Calculated properties

W(CO)₆ on am-SiO₂ with a surface OH concentration of 4.1×10¹⁴ cm⁻², non-dissociative adsorption, θ = 0.69 nm⁻²
functional: r2SCAN+rVV10
remark: one small patch, and a learned potential made the glass; the surface is metastable, as it has a lower form
deformation energy of the substrate: 0.15 eV
adsorbate strain energy (distortion/interaction analysis): 0.06 eV
interaction energy of the deformed adsorbate and surface: -0.98 eV
Ec^nl contribution to E_ads: -0.50 eV

HNMe2 adsorbed on TiN(111), with a full layer of NH in the places of the next N, non-dissociative adsorption, θ = 1.08 nm⁻²
functional: r2SCAN+rVV10
remark: an idealized termination
deformation energy of the substrate: 0.04 eV
adsorbate strain energy (distortion/interaction analysis): 0.00 eV
interaction energy of the deformed adsorbate and surface: -0.47 eV
Ec^nl contribution to E_ads: -0.25 eV

BuNH2 adsorbed on amorphous Al2O3 with 7.2 OH per nm², coverage 0.90 per nm², intact
functional: r2SCAN+rVV10
remark: one small patch, and a learned potential made the glass; the surface is metastable, as it has a lower form
deformation energy of the substrate: 0.51 eV
adsorbate strain energy (distortion/interaction analysis): 0.05 eV
interaction energy of the deformed adsorbate and surface: -2.24 eV
Ec^nl contribution to E_ads: -0.41 eV

EtSH adsorbed on Si(111), with one CH3 on each top Si atom, non-dissociative adsorption, θ = 0.87 nm⁻²
functional: r2SCAN+rVV10
deformation energy of the substrate: 0.00 eV
adsorbate strain energy (distortion/interaction analysis): 0.00 eV
interaction energy of the deformed adsorbate and surface: -0.26 eV
Ec^nl contribution to E_ads: -0.17 eV

Ta(NtBu)(NEt2)3 adsorbed on bare anatase TiO2(101), non-dissociative adsorption, θ = 0.52 nm⁻²
functional: r2SCAN+rVV10
deformation energy of the substrate: 0.97 eV
adsorbate strain energy (distortion/interaction analysis): 1.73 eV
interaction energy of the deformed adsorbate and surface: -4.40 eV
Ec^nl contribution to E_ads: -1.23 eV

atomic O adsorbed on fluorinated monoclinic HfO2(001), with 7.6 bridging F per nm², coverage 0.95 per nm²
functional: r2SCAN+rVV10
remark: one of several forms of this termination; the surface is metastable, as it has a lower form
deformation energy of the substrate: 1.59 eV
interaction energy of the deformed adsorbate and surface: -3.59 eV
Ec^nl contribution to E_ads: -0.13 eV
adsorption ΔZPE: 0.09 eV
maximum harmonic frequency of the adsorbate: 910 cm-1

RuCp2 adsorbed on hydroxylated wurtzite ZnO(10-10), with 3.0 terminal OH, 3.0 bridging OH and 3.0 H2O per nm², non-dissociative adsorption, θ = 0.75 nm⁻²
functional: r2SCAN+rVV10
deformation energy of the substrate: 0.05 eV
adsorbate strain energy (distortion/interaction analysis): 0.02 eV
interaction energy of the deformed adsorbate and surface: -0.81 eV
Ec^nl contribution to E_ads: -0.47 eV

bare Ge(111)-(2×2) with adatoms and rest atoms, with adsorbed NH₃, non-dissociative adsorption, θ = 0.60 nm⁻²
functional: r2SCAN+rVV10
remark: a bond of the surface opens
deformation energy of the substrate: 0.74 eV
adsorbate strain energy (distortion/interaction analysis): 0.01 eV
interaction energy of the deformed adsorbate and surface: -1.39 eV
Ec^nl contribution to E_ads: -0.10 eV
adsorption ΔZPE: 0.11 eV
maximum harmonic frequency of the adsorbate: 3541 cm-1